Computed values

formula  method  Eckart κ(T) for the highest transition state at T = 100 °C  Eckart κ(T) for the highest transition state at T = 200 °C  Eckart κ(T) for the highest transition state at T = 300 °C  Eckart κ(T) for the highest transition state at T = 400 °C
gas-phase ligand-exchange reaction TaBr5 + SiH(CH3)3 → TaHBr4 + SiBr(CH3)3  ωB97M-V//ωB97X-D3(BJ)  1  1  1  1